| formula | case | theory | remark | result |
|---|---|---|---|---|
| barium zinc oxysulfide (010) (Cmcm) on praseodymium oxychloride (001) (P4/nmm) | - | r2SCAN+rVV10 with HSE06 band edges | 4f levels left out | valence-band offset (BaZnOS minus PrOCl) 1.79 eV; conduction-band offset (BaZnOS minus PrOCl) -0.726 eV |
| molybdenum disilicide/beryllium telluride (001) Schottky junction | - | r2SCAN | - | specific interfacial energy 2.32 J/m^2 |
| Bi2Te2Se(0001) (R-3m) grown on cadmium selenide (111)A (F-43m) | - | r2SCAN+rVV10 | - | ideal work of separation (W_sep) 0.350 J/m^2; shortest film–substrate distance 3.18 Å; interface dipole barrier -0.393 eV |
| Fm-3m Fe3Si(100) on Fm-3m SrO(100) | - | r2SCAN+rVV10 | this method failed a lab check: work of separation | ideal work of separation (W_sep) 1.16 J/m^2 |
| tantalum carbide/indium phosphide (100) Schottky junction | - | r2SCAN | - | specific interfacial energy 1.09 J/m^2 |
| calcium scandate (001) (Pnma) on lanthanum phosphide (100) (Fm-3m), fit 2 | - | r2SCAN+rVV10 with HSE06 band edges | - | valence-band offset (CaSc2O4 minus LaP) -3.11 eV; conduction-band offset (CaSc2O4 minus LaP) 2.01 eV |
| cadmium tin phosphide (110) (I-42d) grown on barium zirconate (110) (Pm-3m) | - | r2SCAN+rVV10 | - | ideal work of separation (W_sep) 1.21 J/m^2; shortest film–substrate distance 2.07 Å; interface dipole barrier 1.17 eV |
| magnesium tantalate (100) (P4_2/mnm) grown on silica(101) (I-42d) | - | r2SCAN+rVV10 | - | shortest film–substrate distance 1.65 Å |
| L21 Cu2HfAl | (211) facet | r2SCAN | - | γ_surf 1.97 J/m^2 |
| yttrium oxide (110) (Ia-3) contacted by platinum ditelluride (0001) (P-3m1) | - | r2SCAN+rVV10 with HSE06 band edges | this method failed a lab check: a barrier's change between two metals on one substrate | barrier height Φ_Bn 3.44 eV; barrier height Φ_Bp 2.24 eV |
| interface between indium(101) and hafnium silicate (101) | - | r2SCAN+rVV10 with HSE06 band edges | - | barrier height Φ_Bn 2.91 eV |
| P42/nmc ZrO2(001) on P63mc ZnO(10-10) | - | r2SCAN+rVV10 | - | ideal work of separation (W_sep) 1.61 J/m^2; shortest film–substrate distance 1.95 Å; interface dipole barrier 0.470 eV |
| two-layer Ta2Se slab | - | r2SCAN+rVV10 | this method failed a lab check: work of separation | work of adhesion (W_ad) 0.547 J/m^2 |
| Fm-3m LaMg3(110) on I41/a BaMoO4(112) | - | r2SCAN+rVV10 | - | shortest film–substrate distance 1.94 Å; interface dipole barrier 0.577 eV |
| hafnium disulfide (0001) (P-3m1) grown on GST124(0001) (R-3m) | - | r2SCAN+rVV10 | - | ideal work of separation (W_sep) 0.245 J/m^2; shortest film–substrate distance 3.57 Å; interface dipole barrier 0.399 eV |
| magnesium(10-10) (P6_3/mmc) grown on Ag2BaSnSe4(001) (I222), fit 4 | - | r2SCAN+rVV10 | this method failed a lab check: work of separation | ideal work of separation (W_sep) 1.24 J/m^2 |